DFT results

1. antiperovskite Cr$_3$GaN [Pm$\bar{3}$m], -1.2% equibiaxial strain in (001): GGA-PBEsol near-Fermi-level density of states (DOS, window half-width ≈ 0.2 eV) 0.963 states/eV per atom, strain-induced change in total energy 6.268 meV atom⁻¹, direction-averaged in-plane stress σ$_{ip}$ (positive for tension) -7.664 GPa